We ran RPBE on rescaled r²SCAN geometries on a free-standing 0.75 nm thick (101) film of W2N (I41/amd) (12 atomic layers thick, W termination on both surfaces, each cut 0.94 Å above the underlying N/W plane, T = 300 K, I ∥ [010]) (remark: not checked against measurements; functionals differ widely on its moments) and found that its ballistic-limit G/W (chemical potential shift Δμ = -0.2 eV) is 4.78 G₀/nm, its ballistic-limit G/W (chemical potential shift Δμ = -0.1 eV) is 5.06 G₀/nm, its ballistic-limit G/W (chemical potential shift Δμ = +0.1 eV) is 5.48 G₀/nm and its ballistic-limit G/W (chemical potential shift Δμ = +0.2 eV) is 3.98 G₀/nm.